Calculated properties

When tetragonal scheelite VBiO4 is calculated with N12 (remark: doubtful: it includes the strain energy of another functional's geometry), the energy of formation is -1.93 eV per atom. When Hf2ScN3 (space group Immm) is calculated with LDA (remark: doubtful: it includes the strain energy of another functional's geometry), the energy of formation is -2.51 eV per atom. When Ga4SSe3Te2 (space group R3m) is calculated with r2SCAN (remark: doubtful: it includes the strain energy of another functional's geometry), the energy of formation is -0.40 eV per atom. When GaAl3N2As2 (space group Cmm2) is calculated with vdW-DF-cx (remark: doubtful: it includes the strain energy of another functional's geometry), the energy of formation is -0.60 eV per atom. When In2AlAs3 (space group P6_322) is calculated with PBEsol, the energy of formation is -0.04 eV per atom. We ran optB88-vdW on W2CuPt (space group Pmmm) and found that its energy of formation is 0.07 eV per atom. We ran WC on ZnPt2Si2 (space group C2/m) and found that its energy of formation is -0.52 eV per atom. We ran MACE-MPA-0 (machine-learned potential) on NiPrSi2 (space group Amm2) and found that its energy of formation is -0.46 eV per atom. When ScNa2AsS4 (space group P2/m) is calculated with r2SCAN+D3(BJ)-ATM, the energy of formation is -1.40 eV per atom. When MgCaS2O8 (space group P-3m1) is calculated with PBEsol+D3(BJ) (remark: doubtful: it includes the strain energy of another functional's geometry), the energy of formation is -2.19 eV per atom. When Zn4HgCdTe6 (space group P3m1) is calculated with PET-OMat-S+D3(BJ) (machine-learned potential), the energy of formation is -0.31 eV per atom. When YCo2NiB (space group P4/mmm) is calculated with HSE06 (remark: doubtful: a missing or small moment may come from starting with too little spin, or none), the energy of formation is -0.16 eV per atom. We ran PET-OMat-S (machine-learned potential) on TiNi2Al9 (space group P-1) and found that its energy of formation is -0.24 eV per atom. We ran optB86b-vdW on AgW2Ta2 (space group I4/mmm) and found that its energy of formation is 0.23 eV per atom. When Zn2HgCdS4 (space group Cm) is calculated with r2SCAN, the energy of formation is -0.74 eV per atom. When BiScNa2S4 (space group P2/m) is calculated with LDA, the energy of formation is -1.35 eV per atom. When Pd2NiSn (space group Fm-3m) is calculated with r2SCAN+rVV10, the energy of formation is -0.32 eV per atom. When Si6CSn3Ge2 (space group C2) is calculated with N12 (remark: doubtful: it includes the strain energy of another functional's geometry), the energy of formation is 0.28 eV per atom. When MoTiW2S8 (space group P3m1) is calculated with rev-vdW-DF2 (remark: doubtful: it includes the strain energy of another functional's geometry), the energy of formation is -1.07 eV per atom. We ran r2SCAN on CaLaIrNi (space group Amm2) and found that its energy of formation is -0.43 eV per atom. When CdZnBa4 (space group Cmmm) is calculated with vdW-DF3-opt1, the energy of formation is -0.21 eV per atom. We ran PBEsol on Ge3Sn (space group R3m) and found that its energy of formation is 0.05 eV per atom. When ZnCd3Se4 (space group I-42m) is calculated with revTPSS (remark: doubtful: it includes the strain energy of another functional's geometry), the energy of formation is -0.56 eV per atom. When CdHg3S3Se (space group R3m) is calculated with HSE06, the energy of formation is -0.39 eV per atom. When HfPdSi (space group P-62m) is calculated with r2SCAN, the energy of formation is -0.94 eV per atom. When InLiS2 (space group I4/mcm) is calculated with optB88-vdW, the energy of formation is -0.94 eV per atom. We ran SCAN on La3SnO (space group Pm-3m) and found that its energy of formation is -1.73 eV per atom. When Zr2Au (space group I4/mcm) is calculated with PBEsol, the energy of formation is -0.40 eV per atom. We ran HSE06 on Ga4InAgTe2S2Se4 (space group P2) and found that its energy of formation is -0.59 eV per atom. When AlRh2Mo (space group I4/mmm) is calculated with optPBE-vdW (remark: doubtful: it includes the strain energy of another functional's geometry), the energy of formation is -0.41 eV per atom. We ran r2SCAN on GaInO3 (space group R32) and found that its energy of formation is -1.90 eV per atom. We ran PET-OMat-S (machine-learned potential) on Au3Ti (space group P4/mmm) and found that its energy of formation is -0.29 eV per atom.